Calculated properties

Task: estimate the PBE result for a (001)-oriented surface of ordered Sn0.5Ge0.5O2 [I4_1/a] (10.9 Å slab).
Answer: ionization potential 7.80 eV

Q: What does PBE give for a (11-20)-oriented surface of MgCdSSe [P3m1] (6.3 Å slab)?
A: The ionization potential is 6.19 eV.

Task: estimate the PBEsol result for a (100)-oriented surface of In3PAsSb [Imm2] (8.9 Å slab).
Answer: ionization potential 4.72 eV

Task: estimate the LDA result for a (11-20)-oriented surface of CuPt-ordered InAs0.5Sb0.5 (8.8 Å slab).
Answer: ionization potential 4.90 eV

Q: What does LDA give for a 2D sheet of Bi2SSe2 [R-3m] (3-layer slab)?
A: The ionization potential is 5.76 eV.

Task: estimate the LDA result for a 2D sheet of MoWS3Se [Pm] (1 layer thick) (remark: doubtful).
Answer: ionization potential 5.89 eV

Q: What does PBE+D3(BJ) give for a sheet of B4N3P [R-3m] (3 layers) (remark: doubtful)?
A: The ionization potential is 5.76 eV.

Task: estimate the PBE+D3(BJ) result for a (11-20)-oriented surface of ordered In0.5Ga0.5Sb [P3m1] (8.9 Å slab).
Answer: ionization potential 4.63 eV

Q: What does PBEsol give for a (100)-oriented surface of monoclinic NbAlO4 (11.6 Å slab)?
A: The ionization potential is 7.73 eV.

Task: estimate the HSE06+D3(BJ) result for a (110)-oriented surface of zinc-blende InSb (4.6 Å slab).
Answer: ionization potential 5.16 eV
In the lab, the (110) surface of InSb (F-43m) shows an ionisation energy of 4.77 eV (single crystal, (110) face, 300 K, p-type, 5e14 cm-3, photoelectric emission).

Task: estimate the HSE06@PBE result for a 2D sheet of PbSe [Cmcm] (3-layer slab).
Answer: ionization potential 4.77 eV

Q: What does PBE give for a (010)-oriented surface of InScY2N4 [C2/m] (6.7 Å slab)?
A: The ionization potential is 3.36 eV.

Task: estimate the PBEsol+D3(BJ) result for a film with its surfaces parallel to the (110) planes of NaI (ca. 11 Å thick, outermost sodium exchanged for silver).
Answer: ionization potential 6.18 eV

Task: estimate the PBEsol+D3(BJ) result for a (001)-oriented surface of GeSi2N4 [P2_1/m] (13.6 Å slab).
Answer: ionization potential 7.28 eV

Q: What does PBE give for a (11-20)-oriented surface of HfZnSb2 [R3m] (4.5 Å slab)?
A: The ionization potential is 4.97 eV.

Q: What does HSE06 give for a 2D sheet of SnZrS4 [P2/m] (1 layer thick)?
A: The ionization potential is 7.17 eV.